First-principles data

We ran r²SCAN on Al<sub>2</sub>Ga<sub>2</sub>CO<sub>4</sub> (#9) (remark: doubtful: it includes the strain energy of another functional's geometry) and found that its E<sub>mix</sub> (ref. Al<sub>4</sub>CO<sub>4</sub> and Ga<sub>4</sub>CO<sub>4</sub>, both Cmc21) is -16.48 meV per atom.